Computed values

Calculations on the (V_La–N_O) defect complex in hexagonal La2O3 in No. 164 (charge -3, spin 1/2, on the O site with 6 La at a mean 2.73 Å, about C1 symmetry, nucleus: La with 6 O at 2.37 to 2.78 Å and 1 N at 2.42 Å, 2.42 Å from the atom with the most spin) with DD-PBE0 on HSE06 geometries (remark: the isotropic part lacks core polarization) yield an isotropic ¹³⁹La hyperfine coupling a of 265 MHz and an axial ¹³⁹La hyperfine coupling b (A∥ = a + 2b) of 66.2 MHz.